Calculated properties

| Compound | Symmetry | Case | Theory | Remark | Result |
|---|---|---|---|---|---|
| BaPdGe3 | I4mm | at 1 GPa | PBEsol | without LO-TO splitting | highest optical phonon frequency at Γ 210 1/cm |
| cubic Laves phase Cr<sub>2</sub>Ti | - | +3% (001) biaxial strain, out-of-plane dimension fixed | r2SCAN | - | density of states N(E) averaged over approximately E<sub>F</sub> ± 0.2 eV 0.502 states/eV per atom; E(ε) − E(0) 32.53 meV/atom; average in-plane stress (σ<sub>xx</sub> + σ<sub>yy</sub>)/2 (tensile > 0) 12.24 GPa |